Simulation summary

formula; space group; case; functional; result
Au2PdSn; Pmmn; -; r²SCAN; average volume per atom 17.8 A^3/atom
Tl5Mo6Te8; Amm2; no spin; r²SCAN; ΔH_f -0.32 eV per atom
rock-salt muriate of potash; -; -; DD-r²SCANH; DD-r²SCANH E_g(min. direct) − E_g(fundamental) 0.00 eV
Al1 Ba1 H1 Si1; P3m1; -; r²SCAN+rVV10; "density ρ 3.83 g/cc; formation energy ΔE_cp relative to the most competing phases -77 meV atom⁻¹; atomization energy per atom 3.84 eV per atom"